Simulation summary

| Compound | Symmetry | System | Theory | Result |
|---|---|---|---|---|
| PtAgCuAl | Pmmm | [010] axis strained uniaxially by +0.5% | r2SCAN meta-GGA | atomic volume 14.4 Å³ per atom |
| TaSi2 | P6/mmm | - | SCAN | electronic density of states at the Fermi level N(EF) 0.373 states/eV per atom; average vF 9.439 10⁵ m/s |
| CsBaBr3 | Pnma | on the lattice of CsPbBr3 | HSE06@PBE | computed E_gap 5.47 eV |
| SnSF2 | P4/mmm | - | PET-OMAD-S (machine-learned potential) | atomic volume 20.9 Å³ per atom |
| ordered W0.5Mo0.5Te2 | - | 2D slab | DFT (PBEsol) | electron work function 4.47 eV |
| WMoCuAl5 | P4/mmm | - | DFT (PBE) | formation energy -0.21 eV atom⁻¹ |
| ordered Ga0.5In0.5As0.5Sb0.5 | R3m | - | revTPSS | computed E_gap 0.00 eV |
| HfGeO4 | Cmmm | [001], [100] shear strain component = +3.6% | HSEsol | computed minimum direct band gap 3.184 eV |